First-principles data

pyrite-type OsS2
functional: r2SCAN meta-GGA
energy spacing of the two uppermost valence bands: 0.00 eV